At the r2SCAN level, Zr5Ge4 (Pnma) shows a density of 7.11 g/cm³, an energy above competing phases of -35 meV/atom, a cohesive energy of 5.81 eV/atom and a states at Fermi level of 0.40 per eV per atom.